compound & system & method & remark & initial-state O 1s binding-energy shift (relative to its element's mean in the defect-free film) [eV] & initial-state O 1s binding-energy shift (relative to the same atom without the defect) [eV] \\
\hline
amorphous indium gallium zinc oxide with an atomic ratio of In:Ga:Zn = 2:1:1 & O atom (bonded to 2 Ga and 2 Zn; 2.38 Å from the defect) at an O vacancy (charge 0; the missing O was bonded to 2 In, 1 Ga and 1 Zn; nearest metals Ga at 1.7 Å, In at 2.0 Å, In at 2.2 Å, Zn at 2.2 Å and Zn at 3.1 Å) & r²SCAN & not checked against measurements; a learned potential made the glass; it may ionize in a larger cell; with the core hole its sign may differ & 0.66 & 0.27 \\